[r2SCAN+D4] NbOI2 (C2), temperature: 300: free path beyond which half of the heat is carried at 300 K by the Boltzmann equation in r2SCAN = 39.8 nm
[r²SCAN] LaO₂Rb (R3̄m, rhombohedral), temperature: 300: free path beyond which half of the heat is carried at 300 K by the Boltzmann equation in r2SCAN = 11.0 nm